With r²SCAN+rVV10, we obtain for tellurium disulfide (TeS2) [R-3m] a Te 5s electron count per atom (filled states) of 2.0, a band center ε_5s − E_VBM of occupied Te states of -11.23 eV, a Te 5p electron count per atom (filled states) of 3.0, a S 3p electron count per atom (filled states) of 4.5 and a band center ε_3p − E_VBM of occupied S states of -2.69 eV. Calculations on Zr2V3Mn [R-3m] with r2SCAN yield a Zr 4d electron count per atom (filled states) of 3.2, an E_F-referenced center of mass of the occupied Zr 4d partial DOS of -1.39 eV, a V 3d electron count per atom (filled states) of 3.9, an E_F-referenced center of mass of the occupied V 3d partial DOS of -1.38 eV, a Mn 3d electron count per atom (filled states) of 5.7 and an E_F-referenced center of mass of the occupied Mn 3d partial DOS of -2.30 eV. With r2SCAN, we obtain for Sc2ZrCu [P4/mmm] a Sc 3d electron count per atom (filled states) of 1.9, an E_F-referenced center of mass of the occupied Sc 3d partial DOS of -1.36 eV, a Zr 4d electron count per atom (filled states) of 3.3, an E_F-referenced center of mass of the occupied Zr 4d partial DOS of -0.98 eV, a Cu 3d electron count per atom (filled states) of 9.7 and an E_F-referenced center of mass of the occupied Cu 3d partial DOS of -3.28 eV. Calculations on Na3MoO3N [Pmn2_1] with r2SCAN yield a Mo 4d electron count per atom (filled states) of 3.9, a band center ε_4d − E_VBM of occupied Mo states of -3.43 eV, an O 2p electron count per atom (filled states) of 5.0, a band center ε_2p − E_VBM of occupied O states of -2.17 eV, a N 2p electron count per atom (filled states) of 4.1 and a band center ε_2p − E_VBM of occupied N states of -0.73 eV. With r2SCAN, we obtain for Ti6Fe5Pt [Cmmm] a Ti 3d electron count per atom (filled states) of 2.9, an E_F-referenced center of mass of the occupied Ti 3d partial DOS of -2.09 eV, a Fe 3d electron count per atom (filled states) of 6.9, an E_F-referenced center of mass of the occupied Fe 3d partial DOS of -2.02 eV, a Pt 5d electron count per atom (filled states) of 8.8 and an E_F-referenced center of mass of the occupied Pt 5d partial DOS of -4.72 eV. Calculations on Ag4AuGa4 [I4/mmm] with r2SCAN yield an Ag 4d electron count per atom (filled states) of 9.8, an E_F-referenced center of mass of the occupied Ag 4d partial DOS of -5.26 eV, an Au 5d electron count per atom (filled states) of 9.7, an E_F-referenced center of mass of the occupied Au 5d partial DOS of -4.79 eV, a Ga 4s electron count per atom (filled states) of 1.3 and an E_F-referenced center of mass of the occupied Ga 4s partial DOS of -5.98 eV. Calculations on Y2NiPt [P21/m] with r2SCAN yield an Y 4d electron count per atom (filled states) of 2.0, an E_F-referenced center of mass of the occupied Y 4d partial DOS of -2.31 eV, a Ni 3d electron count per atom (filled states) of 8.9, an E_F-referenced center of mass of the occupied Ni 3d partial DOS of -1.68 eV, a Pt 5d electron count per atom (filled states) of 9.0 and an E_F-referenced center of mass of the occupied Pt 5d partial DOS of -3.59 eV. Calculations on Mg3Pd6Pt [P2_1/m] with r2SCAN yield a Pd 4d electron count per atom (filled states) of 9.5, an E_F-referenced center of mass of the occupied Pd 4d partial DOS of -2.63 eV, a Pt 5d electron count per atom (filled states) of 9.1 and an E_F-referenced center of mass of the occupied Pt 5d partial DOS of -2.87 eV. Calculations on NaGeAs3 [P2_1/m] with r²SCAN+rVV10 yield a Ge 4s electron count per atom (filled states) of 1.6, a band center ε_4s − E_VBM of occupied Ge states of -7.47 eV, a Ge 4p electron count per atom (filled states) of 2.5, a band center ε_4p − E_VBM of occupied Ge states of -2.86 eV, an As 4s electron count per atom (filled states) of 1.7 and a band center ε_4s − E_VBM of occupied As states of -10.84 eV. With r2SCAN, we obtain for Ba2PdZn5 [Cmcm] a Ba 5p electron count per atom (filled states) of 6.0, an E_F-referenced center of mass of the occupied Ba 5p partial DOS of -13.74 eV, a Pd 4d electron count per atom (filled states) of 9.7, an E_F-referenced center of mass of the occupied Pd 4d partial DOS of -2.72 eV, a Zn 3d electron count per atom (filled states) of 10 and an E_F-referenced center of mass of the occupied Zn 3d partial DOS of -7.40 eV. Calculations on C10H8BCl2N2 [P-1] with r²SCAN+rVV10 yield a C 2p electron count per atom (filled states) of 2.5, a band center ε_2p − E_VBM of occupied C states of -6.77 eV, a H 1s electron count per atom (filled states) of 0.6, a band center ε_1s − E_VBM of occupied H states of -7.74 eV, a B 2p electron count per atom (filled states) of 1.3 and a band center ε_2p − E_VBM of occupied B states of -7.36 eV. With r²SCAN+rVV10, we obtain for Cs5InCl6 [C2/m] a Cs 5p electron count per atom (filled states) of 6.0, a band center ε_5p − E_VBM of occupied Cs states of -7.16 eV, an In 5s electron count per atom (filled states) of 1.9, a band center ε_5s − E_VBM of occupied In states of -1.88 eV, an In 5p electron count per atom (filled states) of 0.7 and a Cl 3p electron count per atom (filled states) of 5.8. Calculations on Hf3Zr2Mn [Cmmm] with r2SCAN yield a Hf 5d electron count per atom (filled states) of 3.0, an E_F-referenced center of mass of the occupied Hf 5d partial DOS of -1.76 eV, a Zr 4d electron count per atom (filled states) of 3.1, an E_F-referenced center of mass of the occupied Zr 4d partial DOS of -1.49 eV, a Mn 3d electron count per atom (filled states) of 6.0 and an E_F-referenced center of mass of the occupied Mn 3d partial DOS of -1.29 eV. With r²SCAN+U, we obtain for RaCuAmO2(BO3) [P4bm] a Cu 3d electron count per atom (filled states) of 9.3, a band center ε_3d − E_VBM of occupied Cu states of -4.52 eV, an Am 6d electron count per atom (filled states) of 1.2, a band center ε_6d − E_VBM of occupied Am states of -4.53 eV, an Am 5f electron count per atom (filled states) of 6.2 and a band center ε_5f − E_VBM of occupied Am states of -0.51 eV. Calculations on C8F8 [I4_1/a] with r²SCAN+rVV10 yield a C 2p electron count per atom (filled states) of 2.2, a band center ε_2p − E_VBM of occupied C states of -5.43 eV, a F 2p electron count per atom (filled states) of 5.3 and a band center ε_2p − E_VBM of occupied F states of -5.49 eV. Calculations on Cr5Mn6Al [Cmmm] with r2SCAN yield a Cr 3d electron count per atom (filled states) of 5.1, an E_F-referenced center of mass of the occupied Cr 3d partial DOS of -2.76 eV, a Mn 3d electron count per atom (filled states) of 5.5, an E_F-referenced center of mass of the occupied Mn 3d partial DOS of -3.61 eV, an Al 3p electron count per atom (filled states) of 3.0 and an E_F-referenced center of mass of the occupied Al 3p partial DOS of -3.50 eV. With r2SCAN, we obtain for LaCu2Sn [P6_3/mmc] a La 5d electron count per atom (filled states) of 2.4, an E_F-referenced center of mass of the occupied La 5d partial DOS of -2.03 eV, a La 4f electron count per atom (filled states) of 0.2, an E_F-referenced center of mass of the occupied La 4f partial DOS of -1.69 eV, a Cu 3d electron count per atom (filled states) of 9.7 and an E_F-referenced center of mass of the occupied Cu 3d partial DOS of -2.94 eV. With r²SCAN+rVV10, we obtain for Rb2K2ZnAs2 [R-3m] an As 4s electron count per atom (filled states) of 1.8, a band center ε_4s − E_VBM of occupied As states of -9.27 eV, an As 4p electron count per atom (filled states) of 4.7 and a band center ε_4p − E_VBM of occupied As states of -0.80 eV. With r2SCAN, we obtain for Nb2MnFe3 [P6_3/mmc] a Nb 4d electron count per atom (filled states) of 4.4, an E_F-referenced center of mass of the occupied Nb 4d partial DOS of -2.27 eV, a Mn 3d electron count per atom (filled states) of 5.7, an E_F-referenced center of mass of the occupied Mn 3d partial DOS of -2.58 eV, a Fe 3d electron count per atom (filled states) of 6.7 and an E_F-referenced center of mass of the occupied Fe 3d partial DOS of -2.71 eV. Calculations on CuC3NH4I [P-1] with r²SCAN+rVV10 yield a N 2p electron count per atom (filled states) of 3.2, a band center ε_2p − E_VBM of occupied N states of -5.97 eV, a H 1s electron count per atom (filled states) of 0.6, a band center ε_1s − E_VBM of occupied H states of -6.34 eV, a Cu 3d electron count per atom (filled states) of 9.8 and a band center ε_3d − E_VBM of occupied Cu states of -1.30 eV. With r2SCAN, we obtain for Mg6Ag10Zn [P-31m] an Ag 4d electron count per atom (filled states) of 9.9, an E_F-referenced center of mass of the occupied Ag 4d partial DOS of -5.16 eV, a Zn 3d electron count per atom (filled states) of 10 and an E_F-referenced center of mass of the occupied Zn 3d partial DOS of -7.40 eV. Calculations on MgPd5Bi [P4/mmm] with r2SCAN yield a Pd 4d electron count per atom (filled states) of 9.4, an E_F-referenced center of mass of the occupied Pd 4d partial DOS of -2.54 eV, a Bi 6s electron count per atom (filled states) of 1.7, an E_F-referenced center of mass of the occupied Bi 6s partial DOS of -11.35 eV, a Bi 6p electron count per atom (filled states) of 3.1 and an E_F-referenced center of mass of the occupied Bi 6p partial DOS of -3.49 eV. Calculations on La3As2Te [P-3m1] with r²SCAN+rVV10 yield a La 5d electron count per atom (filled states) of 2.0, a La 4f electron count per atom (filled states) of 0.2, an E_F-referenced center of mass of the occupied La 4f partial DOS of -2.27 eV, an As 4s electron count per atom (filled states) of 1.5, an E_F-referenced center of mass of the occupied As 4s partial DOS of -10.45 eV and an As 4p electron count per atom (filled states) of 3.8. With r2SCAN, we obtain for La5SnSi2 [I4/mcm] a La 5d electron count per atom (filled states) of 2.2, an E_F-referenced center of mass of the occupied La 5d partial DOS of -1.50 eV, a La 4f electron count per atom (filled states) of 0.1, an E_F-referenced center of mass of the occupied La 4f partial DOS of -1.24 eV, a Sn 5s electron count per atom (filled states) of 1.3 and an E_F-referenced center of mass of the occupied Sn 5s partial DOS of -7.11 eV.